[r2SCAN] Si substituting for Ti at the coincidence interface of C54 TiSi2(001) with Si-terminated 3C-SiC(111), one antisite atom per 0.59 nm², matched at 3:7 surface cells, rotated by 10.7°, SiC strained by 1.6% and 1%, with a the shortest axis and c the longest (remark: this method missed its lab check; an idealized interface, with no sites tried inside the SiC): Rice–Wang ΔW_sep per antisite atom, antisite on the TiSi2 fracture surface (negative = embrittling) = -0.74 eV, antisite-induced change in the work of separation per area, TiSi2 fracture surface = -0.20 J m-2
[PBEsol ΔSCF on r2SCAN+rVV10 geometries] hydroxylated α-Al2O3 (0001) facet with bridge-bonded OH at a surface concentration of 15.3/nm², C atom (bonded to H and 2 C; one of 5 alike) of intact adsorbed MgCp2, coverage 0.73 per nm² (remark: its lab check passed, but had no case like this; partly dissociated, with a bond stretched by over 18%): C 1s XPS peak position on a binding-energy scale zeroed at the adsorbate-free surface's vacuum level and calibrated with one measured line = 287.34 eV
[r2SCAN+rVV10] EtSH adsorbed on amorphous SiO2 with 4.1 OH per nm², coverage 0.69 per nm², intact (remark: one small patch, and a learned potential made the glass; the surface is metastable, as it has a lower form): Bader charge on the adsorbate (net, positive for electron loss) = 0.07 e, VL shift upon adsorption = 0.14 eV
[dielectric-dependent range-separated hybrid r2SCAN] free-standing monolayer WSSe (Janus 2H): calculated VBM–CBM gap = 2.76 eV
[PBEsol ΔSCF on r2SCAN+rVV10 geometries] clean NiSi(010) (Pnma setting, b the shortest axis), surface Ni atom (bonded to 5 Si, and to 2 Si of the adsorbate; 0.3 Å above the adsorbate-free surface's top heavy atom) beside intact adsorbed Si2H6, coverage 0.89 per nm² (remark: its lab check passed, but had no case like this; the thin slab distorts; the surface is metastable, as it has a lower form; its calibration, in a metal, may not carry over; at best metastable, as a reacted form is lower): Ni 2p3/2 XPS peak position on a Fermi-referenced binding-energy scale calibrated with one measured line = 853.43 eV
[HISS] InGaZnO4 (space group P2/m), Sb substituting for Ga, with its cations ordered, net spin 0 μB at charge +2 and 1 μB at charge +1 (remark: one charge is never the lowest (negative U); from an extrapolated curve; such values missed their lab check): Franck–Condon relaxation energy in charge state +1 after a vertical transition from charge state +2 = 1.25 eV, S_HR in charge state +1, from the geometry of charge state +2 = 40
[r2SCAN] a-InGaZnO (In:Ga:Zn = 1:3:2), Ga atom (bonded to 3 O and 1 H; to 4 O without the defect; 1.74 Å from the defect) at an O vacancy holding two H (charge +2; as one H on metal and a hydroxyl; the missing O was bonded to 2 Ga and 1 Zn; nearest metals Ga at 1.9 Å, Ga at 2.0 Å, Zn at 2.9 Å, Ga at 3.3 Å and Ga at 3.3 Å) (remark: not checked against measurements; a learned potential made the glass; without the cell's charged background, about 0.2 eV higher per unit of positive charge; with the core hole its sign may differ): initial-state Ga 1s core-level shift (CLS) from the mean Ga binding energy in the defect-free film = 0.82 eV, defect-induced initial-state shift in the Ga 1s binding energy of the same atom = 1.01 eV
[r2SCAN] a-InGaZnO (In:Ga:Zn = 3:2:1), O atom (bonded to 1 In, 1 Ga and 1 Zn; 3.29 Å from the defect) at interstitial H (charge +1; as a hydroxyl; nearest metals Ga at 2.4 Å, Zn at 2.5 Å, Ga at 3.1 Å, In at 3.2 Å and Zn at 3.7 Å) (remark: such values missed their lab check; a learned potential made the glass): ¹⁷O NMR quadrupolar coupling parameter C_Q = 5.21 MHz, electric field gradient asymmetry parameter = 0.58